First-principles data

Formula, System, Functional, Remark, Result
α-cristobalite SiO2(101) with 4.9 single silanols per nm², "etch step (*O)3Si(NH2) + HCl(g) → (*O)2SiCl(NH2) + *OH (HCl breaking the Si-O back bond), 1.63 nm² cell", HSE06-D3(BJ)//r2SCAN+rVV10 with a CCSD(T) cluster correction, not checked against measurements, adsorption energy of the pre-reaction complex (negative if exothermic) -0.38 eV; reaction energy from separated reactants to product 1.13 eV
"(2×1) Si(100) with H on every dimer atom, one each", "etch step (*Si)2(*SiH)SiH + Cl2(g) → (*Si)2SiHCl + *SiHCl (Cl2 breaking the Si-Si dimer bond), A = 1.18 nm² per surface cell", HSE06-D3(BJ)//r2SCAN+rVV10, not checked against measurements, adsorption energy of the unreacted molecule (negative = exothermic) -0.23 eV; reaction energy from the separated reactants to the product -3.49 eV